BiAsSe2Te, two-dimensional crystal, two layers, parallel, Te over Se / PBE+D3(BJ) / unit-cell parameter a: 4.016 Å / average distance from each atom to its closest neighbor: 2.832 Å / thickness between the outermost atoms: 17.32 Å / interlayer separation d (center to center): 10.47 Å
WSTe, two-dimensional crystal, two layers, parallel, S over W / r²SCAN+D3(BJ) / unit-cell parameter a: 3.347 Å / average distance from each atom to its closest neighbor: 2.523 Å / thickness between the outermost atoms: 9.997 Å / interlayer separation d (center to center): 6.628 Å
WSeTe, two-dimensional crystal, two layers, turned 180°, Se over W / rVV10 / unit-cell parameter a: 3.470 Å / average distance from each atom to its closest neighbor: 2.645 Å / thickness between the outermost atoms: 10.40 Å / interlayer separation d (center to center): 6.871 Å
VPO3, sheet / PBE+D3(BJ) (remark: doubtful: a missing or small moment may come from starting with too little spin, or none) / unit-cell parameter a: 4.689 Å / average distance from each atom to its closest neighbor: 1.671 Å / thickness between the outermost atoms: 2.863 Å
WSe2 (tungsten diselenide), two-dimensional crystal, two layers, parallel, Se over W / rev-vdW-DF2 / unit-cell parameter a: 3.302 Å / average distance from each atom to its closest neighbor: 2.545 Å / thickness between the outermost atoms: 9.932 Å / interlayer separation d (center to center): 6.560 Å
C (carbon), two-dimensional crystal, two layers, parallel, C over a hollow / rev-vdW-DF2 / unit-cell parameter a: 2.465 Å / average distance from each atom to its closest neighbor: 1.423 Å / thickness between the outermost atoms: 3.358 Å / interlayer separation d (center to center): 3.358 Å
ZnO (zinc oxide) (space group F-43m) / PBEsol / unit-cell parameter a: 4.551 Å / mass per unit volume: 5.734 g/cm^3 / average distance from each atom to its closest neighbor: 1.971 Å / mean bond length at the Zn site for 4-fold coordination: 1.971 Å [expt.: a = 4.47 Å (zinc-blende); ZnO (hexagonal, P63mc): density 5.66 g/cm³]
NbNBr, two-dimensional crystal, two layers, turned 180°, Br over N / PBE+D3(BJ) / unit-cell parameter a: 3.294 Å / average distance from each atom to its closest neighbor: 2.279 Å / thickness between the outermost atoms: 8.627 Å / interlayer separation d (center to center): 5.890 Å
CdF2, sheet, two layers, turned 180°, F over F / PBE+D3(BJ) / unit-cell parameter a: 3.524 Å / average distance from each atom to its closest neighbor: 2.269 Å / thickness between the outermost atoms: 7.059 Å / interlayer separation d (center to center): 5.048 Å
Co3Ge2 (space group P-6m2) / PBEsol / unit-cell parameter a: 3.873 Å / lattice parameter c: 4.794 Å / mass per unit volume: 8.588 g/cm^3 / average distance from each atom to its closest neighbor: 2.303 Å / mean bond length at the Ge site for 3-fold coordination: 2.337 Å
Nb2AsP (space group Imm2) / PBE / unit-cell parameter a: 3.382 Å / b-axis lattice constant: 3.430 Å / lattice parameter c: 11.59 Å / mass per unit volume: 7.203 g/cm^3 / average distance from each atom to its closest neighbor: 2.564 Å / mean bond length at the Nb site for 6-fold coordination: 2.589 Å
CsCdBr3 (space group P63/mmc) / PBEsol / unit-cell parameter a: 7.621 Å / lattice parameter c: 6.697 Å / mass per unit volume: 4.782 g/cm^3 / average distance from each atom to its closest neighbor: 2.973 Å / mean bond length at the Cd site for 6-fold coordination: 2.764 Å [expt.: a = 7.68, c = 6.73 Å (RbNiCl3 type, X-ray diffraction), density 4.77 g/cm³ (hexagonal)]
HfSeTe, two-dimensional crystal, two layers, turned 180°, Te over Se / PBE+D3(BJ) / unit-cell parameter a: 3.806 Å / average distance from each atom to its closest neighbor: 2.737 Å / thickness between the outermost atoms: 10.41 Å / interlayer separation d (center to center): 7.028 Å
TaSe2 (tantalum diselenide), two-dimensional crystal, two layers, parallel, Se over a hollow / PBE+D3(BJ) / unit-cell parameter a: 3.431 Å / average distance from each atom to its closest neighbor: 2.598 Å / thickness between the outermost atoms: 9.663 Å / interlayer separation d (center to center): 6.294 Å
Sn4Ni7 (space group P-6m2) / PBE / unit-cell parameter a: 4.260 Å / lattice parameter c: 10.42 Å / mass per unit volume: 8.979 g/cm^3 / average distance from each atom to its closest neighbor: 2.520 Å / mean bond length at the Sn site for 8-fold coordination: 2.660 Å
Mo2SSe2Te (space group Pm) / r²SCAN+D3(BJ) / unit-cell parameter a: 5.746 Å / b-axis lattice constant: 3.324 Å / lattice parameter c: 13.19 Å / mass per unit volume: 6.717 g/cm^3 / average distance from each atom to its closest neighbor: 2.519 Å / cell angle beta (conventional cell): 90.01 degrees